Within DFT-r2SCAN, Ba5Pt2In [Immm] is found to have an average Bader charge of Ba of 1.02 e, an average Bader charge of Pt of -1.72 e and an average Bader charge of In of -1.64 e.
Within DFT-r2SCAN, FeGa2S4 (iron thiogallate) [I-42m] is found to have a rate of change of the band gap with pressure of 10.9 meV/GPa, a calculated V(dE_g/dV) of -0.54 eV, a calculated volume deformation potential of the minimum direct band gap of -0.59 eV, a logarithmic volume derivative of the magnetic moment of 0.07 and a bulk modulus of 49.6 GPa.
LaZr2Fe9 [R-3m] was studied in DFT-r2SCAN, where its magnetization M equals 1.54 μ_B/atom.
CsRb2CrCl8 [P2/m] was studied in DFT-HSE06, where its largest magnitude of the magnetisation integrated over one Cr-centred atomic sphere equals 2.50 Bohr magnetons.
Within DFT-r2SCAN, ScAg3Zn8 [P3m1] is found to have a reflectance trough wavelength of 440 nm and a reflectance at the local minimum of the reflection spectrum of 58 %.
Within r2SCAN+U, Li2MnO2 [P-3m1] is found to have a bulk modulus of 115 GPa.
FeZn [P4/mmm] was studied in DFT-r2SCAN, where its formation energy from the elements equals -0.01 eV/atom.
Mg8GaAl2 [Immm] was studied in DFT-r2SCAN, where its mean Bader basin volume V_Bader of Mg equals 8.7 Å^3, its mean Bader basin volume V_Bader of Ga equals 49.4 Å^3 and its mean Bader basin volume V_Bader of Al equals 55.2 Å^3.